Calculated properties

Cu [Fm-3m], substitutional Pd (Cu site) at the 1/2⟨110⟩ dislocation of 60° character, b = 1/2⟨110⟩, ξ ∥ ⟨110⟩, (111) glide plane, defect repeated periodically every 7.6 Å along the line by GGA-PBEsol → Pd nearest-neighbour distance at the dislocation core 2.5 Å, Löwdin charge on Pd at the dislocation core -0.20 e, distance r from the core center, most stable site 3.5 Å, Voronoi excess volume of its most favourable core site before segregation 5.9 %
W [Im-3m], W-site Pd impurity at the mixed dislocation (b = 1/2⟨111⟩, character angle 71°), b = 1/2⟨111⟩, ξ ∥ ⟨111⟩, (110) glide plane, defect repeated periodically every 8.2 Å along the line by GGA-PBEsol → d_NN(Pd) in the bulk 2.75 Å, Löwdin charge of Pd in the bulk 0.34 e